Computed values

Q: What does PBE+D3(BJ) give for W3VSe2Te6 (space group Pm)?
A: The avg. NN distance at the V site (8 neighbors) is 2.694 Å.